When an O atom (in O2; bonded to O, and to Ru of the surface) of reacted O3 (split into O (on Ru) and O2 (on Ru)) on O(2×2)/Ru(0001) surface with hcp-site O at 1/4 ML coverage (0.99 nm⁻² coverage) is calculated with r2SCAN ΔSCF on r2SCAN+rVV10 geometries (remark: other products may be lower), the O 1s BE (vs. E<sub>F</sub>, one-point calibration to experiment) is 530.38 eV.